TiPtAl (P63/mmc), Ge substituting for Al, 1 in 12
functional: PBEsol+DMFT
maximum dynamically screened moment of a d shell in the paramagnetic state: 0.247 μB
highest instantaneous on-site magnetic moment of the d electrons: 1.623 μB